{"formula": "ScMnRhPt", "sg": "F-43m, no. 216", "xc": "rMS-RPBEl", "net magnetic moment μ [μ_B/atom]": 1.19}
{"formula": "TiFeNiAl", "sg": "F-43m, no. 216", "case": "+4.5% isotropic strain within the (001) plane", "xc": "DFT (r2SCAN)", "net magnetic moment μ [μ_B/atom]": 0.25}
{"formula": "MnIn", "sg": "Pm-3m, no. 221", "xc": "hybrid DFT (HSE06)", "remark": "not the ground state", "net magnetic moment μ [μ_B/atom]": 2.18}
{"formula": "Cd2Fe3Si", "sg": "R-3m, no. 166", "xc": "DFT (LDA)", "net magnetic moment μ [μ_B/atom]": 0.87}
{"formula": "ZnRh2", "sg": "Fd-3m, no. 227", "case": "constrained to the MgRh2 lattice", "xc": "DFT-PBEsol", "remark": "doubtful", "net magnetic moment μ [μ_B/atom]": 0.00}
{"formula": "VS2 (vanadium disulfide)", "sg": "R-3m, no. 166", "xc": "optB86b-vdW", "net magnetic moment μ [μ_B/atom]": 0.00}
{"formula": "LiFeF4", "sg": "Cmmm, no. 65", "case": "ε_[100] = -0.8%, uniaxial", "xc": "LDA+U", "net magnetic moment μ [μ_B/atom]": 0.00}
{"formula": "YRhCoP2", "sg": "I-4m2, no. 119", "case": "constrained to the CaRhCoP2 lattice", "xc": "DFT-PBEsol", "net magnetic moment μ [μ_B/atom]": 0.15}